First-principles data

Crystal & Symmetry & Functional & Result \\
\hline
CaTaNi₁₀ & Pmmm & r²SCAN & quadrupole coupling size (Ta) 2418 MHz; highest NQR line (Ta) 516 MHz \\
ZrTiIr & Pnma & r²SCAN & quadrupole coupling size (Ti) 14.5 MHz; highest NQR line (Ti) 2.95 MHz \\